First-principles data

| crystal | system | functional | remark | result |
|---|---|---|---|---|
| H-covered Ge(110) surface, apart from the reacting sites | reaction SiH2CH3* + H* → SiH2* + CH4(g) (elimination from an adsorbed fragment; the group's CH3 leaves with the other site's H) at two bonded surface atoms (Ge-SiH2CH3 and Ge-H), 1.36 nm² cell | RPBE//r2SCAN+rVV10 | not checked against measurements; other bonds change too | reverse barrier (from the adsorbed products) 1.59 eV |
| clean hexagonal La2O3(0001) | etch step SOCl2(g) → Cl (on 2 La) + SOCl (on 1 La and 1 O), with the surface's La-O formed (SOCl2 breaking its S-Cl bond), 1.20 nm² cell | rev-vdW-DF2//r2SCAN+rVV10 | not checked against measurements; a barrierless path may exist; the path starts from an adduct; the saddle covers only a later part of the step; the saddle covers only part of the step | reverse barrier 1.27 eV |